compound & symmetry & system & theory & remark & formation energy in the +2 charge state with the Fermi level at the valence band maximum [eV] & formation energy in the +1 charge state with the Fermi level at the valence band maximum [eV] & formation energy in the 0 charge state with the Fermi level at the valence band maximum [eV] & formation energy in the -1 charge state with the Fermi level at the valence band maximum [eV] & formation energy in the -2 charge state with the Fermi level at the valence band maximum [eV] & formation energy in the -3 charge state with the Fermi level at the valence band maximum [eV] \\
\hline
orthorhombic GaVO$_{4}$ & #63 & v$_{Ga}$, at the allowed chemical potentials that minimize its formation energy & r2SCAN with HSE06 band edges & further charges may be stable & 4.74 & 5.38 & 6.34 & 7.71 & 9.38 & 11.13 \\